Simulation summary

We ran DFT-PBEsol on Sr2RuFeO6 in C2/m (-1% uniaxial strain along [100]) (remark: doubtful) and found that its uniaxial stress (+ tensile, − compressive) is -1.962 GPa.